Computed values

With DFT-HSE06, we obtain for wurtzite-structure AlN containing 8.33 at.% gallium and 8.33 at.% gadolinium relative to total cations (zero external stress, random alloy modelled by one Al40Ga4Gd4N48 SQS) a static relative permittivity εr normal to c at constant strain of 8.68 and a static dielectric constant parallel to c at constant strain, ε∥^S of 10.18.

Calculations on the reaction HF + Al(OH)2(SbH2)(H2O) → AlF(OH)2(H2O) + SbH3 in aqueous solution (in pure water, 1 M undissociated molecules, continuum solvation only) with LC-ωPBE-D3(BJ)/SMD//B3LYP-D4 (remark: checked against only a few measurements; the continuum hydrates HF too weakly) yield a reaction free energy at 25 °C of -134.8 kJ/mol.

With scalar-relativistic LDA, we obtain for a pair of neutral Nb and Hg atoms in vacuum (lowest state found, E(AB) − E(A) − E(B)) (remark: not checked against measurements) an interaction energy at a separation of 2.4 Å of -0.446 eV, an interaction energy at a separation of 2.6 Å of -0.781 eV and an interaction energy at a separation of 2.8 Å of -0.808 eV.

Calculations on a substitutional Li impurity at the Zn site (Li(Zn)) in ZnGaInO4 (space group P2/m, #10) (cation-ordered structure, lowest-energy configuration for each charge state) with DFT-HSE06 (remark: the supercell may bias an open shell's anisotropy; not checked against measurements) yield a thermodynamic transition level ε(+1/0) relative to the valence band maximum at a hydrostatic volumetric strain of -1.5% of 0.178 eV, a thermodynamic transition level ε(+1/0) relative to the valence band maximum at a hydrostatic volumetric strain of +1.5% of 0.278 eV, a Fermi level above EV at which the stable charge state changes between +1 and 0, with -2% biaxial strain in the (001) plane of 0.257 eV, a Fermi level above EV at which the stable charge state changes between +1 and 0, with +2% biaxial strain in the (001) plane of 0.182 eV, a CTL (+1/0) referenced to the valence band edge at -1% strain, uniaxial loading along [100] of 0.233 eV and a CTL (+1/0) referenced to the valence band edge at +1% strain, uniaxial loading along [100] of 0.223 eV.

Calculations on the gas-phase dissociative ionization e⁻ + W(CO)2(PH3) → W(CO)2 + PH3⁺ + 2 e⁻ with B2GP-PLYP-D3(BJ)//ωB97X-D3(BJ) (remark: not checked against measurements) yield a thermochemical threshold at 0 K of 12.00 eV.

Calculations on C on O's site next to interstitial F in alpha-quartz SiO2 (space group P3221) (charge 0, spin 1/2, about C1 symmetry) with DFT-HSE06 yield a total spin population on the C atoms of 0.77 electrons, a total spin population on the F atoms of 0.10 electrons, a total spin population on the O atoms of 0.09 electrons and a total spin population on the Si atoms of 0.04 electrons.

Calculations on a single F atom inserted into amorphous Ta2N (one cell, most stable site, distances to neighboring Ta atoms 2.14, 2.16 and 2.21 Å, without ZPE correction) with RPBE on rescaled r2SCAN geometries (remark: not checked against measurements; a cell of the glass isn't fully settled; a most stable site has a host atom moved to another place, and a lower one may have been missed; a learned potential made the glass) yield a dissolution energy per atom from gaseous F2 at the most stable site of -3.70 eV.

With scalar-relativistic MP2, we obtain for a pair of neutral K and Pb atoms in vacuum (unrestricted formalism, lowest electronic state obtained) (remark: less sure, as one determinant describes the pair poorly; unlike r2SCAN's) a net number of unpaired spins at a separation of 0.5 Å of 1.

With r2SCAN with semicore states, we obtain for an O atom (bonded to 1 In, 2 Ga and 1 Zn at 1.88 to 2.30 Å) in amorphous oxide with a metal composition of In:Ga:Zn = 1:3:2 (quenched structure 3, no defects) (remark: such values missed their lab check; a learned potential made the glass) a ¹⁷O NMR quadrupolar coupling parameter C_Q of -1.97 MHz.

With ωB97M-V/SMD//B3LYP-D4, we obtain for the intermediate in the aqueous oxidation of the Si-Si bond of SiHF-Si on an edge of a ten-atom cage cut from silicon and capped with H, as on a (100) face (a cluster model of silicon) by H2O2 (3 further explicit waters, etchant at 1 mol/L, multistep oxidation; at this point: adduct) a bond order (Wiberg) of the Si–Si linkage to the departing fragment of 0.91, an IAO-derived charge of the silicon center of 0.81 e, an IAO charge q(Si) of the leaving atom of -0.01 e and a Wiberg bond index (WBI) for the new Si-O bond of 0.40.

Calculations on the reaction Si-H* + Ru(cymene)(chd) → Si-Ru(chd)(cymene·H)* (Ru(cymene)(chd) = (1,3-cyclohexadiene)(p-cymene)ruthenium) on Si(100)-(2×1), with one H on each dimer atom (1.18 nm² cell) with HSE06-D3(BJ)//r2SCAN+rVV10 (remark: r2SCAN+rVV10 missed its lab check on barriers; a higher saddle may lie on the way; a lower path may exist) yield a ΔE‡ relative to the separated reactants of 0.18 eV.

Calculations on a regular O atom (as a self-trapping site) near the interface of amorphous HfO2 on amorphous SiO2 (0.3 Å into the amorphous HfO2 from interface 1, at a site bonded to 1 Hf + 1 Si, Fermi level at the VBM of amorphous HfO2) with HISS (remark: one site in one model; not checked against measurements) yield a ΔEf for charge 0 relative to the neutral site as built of 0.00 eV.

Calculations on an isolated pair of neutral Xe and Ir atoms (lowest electronic state found, classical scattering by the repulsive part of the potential, by centre-of-mass energy) with scalar-relativistic LDA (remark: not checked against measurements) yield a σm at 100 eV of 5.70 Å², a σm at 300 eV of 3.81 Å², a σm at 1000 eV of 2.22 Å² and a σm at 3000 eV of 1.25 Å².

Calculations on a Si dangling bond (backed by three O) with added O near the interface of SiO2 on the polar faces of 4H-SiC (4.6 Å into the amorphous SiO2 from interface 1, the Si face (0001) of 4H-SiC against SiO2) with DFT-r2SCAN (remark: one site in one model; the site was built around H, so may be tight; a lower structure may be missing; the passivant also bonds to other atoms; not checked against measurements) yield an energy released on binding a free O atom, with the defect in charge state -1 both before and after of 7.82 eV, an O binding energy Eb (free-atom reference, positive if bound, EF at 4H-SiC midgap) of 6.21 eV and an E_bind(O) (isolated-atom reference, exothermic positive, EF = E_CBM of 4H-SiC) of 7.71 eV.

With ωB97M-V//ωB97X-D3(BJ), we obtain for the gas-phase oxidative addition IrCp(CO) + CH4 → IrH(CH3)Cp(CO) (remark: this method missed its lab check on transition metals' reaction enthalpies; strong spin-orbit coupling is left out) an enthalpy of reaction at 298 K of -158.9 kJ/mol, a Gibbs free energy of the products relative to the reactants at 100 °C and 1 bar of -101.2 kJ/mol, a Gibbs free energy of the products relative to the reactants at 200 °C and 1 bar of -85.7 kJ/mol, a Gibbs free energy of the products relative to the reactants at 300 °C and 1 bar of -70.5 kJ/mol and a Gibbs free energy of the products relative to the reactants at 400 °C and 1 bar of -55.4 kJ/mol.

With RPBE on rescaled rev-vdW-DF2 geometries, we obtain for Al in place of one Rh atom 2.3 Å below the Al/Rh-terminated RhAl(110) surface (remark: the same calculation in rev-vdW-DF2 missed its lab check on pure metals; reference state: run without spin, though it may be magnetic) a segregation energy ΔE_seg referenced to a like site 4.3 Å beneath the surface (negative values favour this site) of -0.70 eV.

Calculations on the gas-phase reaction InMe2(OiPr) → InMe(OiPr) + Me with ωB97M(2)//PBE0-D3(BJ) (remark: not checked against measurements) yield a ΔH_diss(298 K) of the bond of 264.1 kJ/mol.

With ωB97X-D3(BJ), we obtain for gaseous GeClBr⁻ (doublet, anion of: bromochlorogermylene) a zero-point vibrational energy (ZPVE) of 0.040 eV.

Calculations on the perovskite polymorph of BaTiO3 ((110) film at +2% biaxial strain, space group Cm, pseudocubic axes a ≤ b, single domain at 0 K and fixed strain) with DFT (LDA) (remark: the same calculation in r2SCAN+rVV10 missed its lab check; the cell is polar, so this may be a frozen ferroelectric's response) yield a min. principal dielectric constant (static) of 29.0, an intermediate principal component of the diagonalized static dielectric tensor of 63.7 and a maximum principal static relative permittivity of 63.8.

With scalar-relativistic Hartree-Fock, we obtain for a pair of neutral Cl and Y atoms in vacuum (lowest state found, E(AB) − E(A) − E(B)) (remark: not checked against measurements) an interaction energy at a separation of 0.2 Å of 11996.7 eV, an interaction energy at a separation of 0.25 Å of 7340.9 eV, an interaction energy at a separation of 0.3 Å of 4803.0 eV, an interaction energy at a separation of 0.35 Å of 3335.8 eV, an interaction energy at a separation of 0.4 Å of 2411.0 eV and an interaction energy at a separation of 0.45 Å of 1726.0 eV.

Calculations on the reaction H2O + SiH(OH)2(GeH3) → Si(OH)3(GeH3) + H2 in aqueous solution (in pure water, 1 M undissociated molecules, continuum solvation only) with r2SCAN-D4/SMD//B3LYP-D4 (remark: checked against only a few measurements) yield a reaction free energy at 25 °C of -96.7 kJ/mol.

Calculations on Rh (space group Fm-3m, #225) (stretched along [100], otherwise unconstrained) with DFT-r2SCAN (remark: run without spin, though a magnetic state lies lower at the highest stress) yield a minimum eigenvalue of the acoustic tensor at 10% tensile strain of 78.6 GPa.

Calculations on an As DB (neighbors: 2 Ga, 1 In) with H added, close to the interface between Al2O3 and In0.5Ga0.5As(110) (1.0-Å depth in In0.5Ga0.5As relative to interface 2, where the lower (110) face of In0.5Ga0.5As meets Al2O3) with DFT-HSE06 (remark: one site in one model) yield a net spin magnetic moment in charge state 0 of 0.00 μB.

Calculations on a near-interface Si dangling bond backed by three Si, SiO2 on Si(001) (distance from interface 2 into the Si: 0.8 Å) with DFT-HSE06 (remark: one site in one model; this method failed its lab check) yield an effective correlation energy U for defect charge q = 0 of 0.94 eV.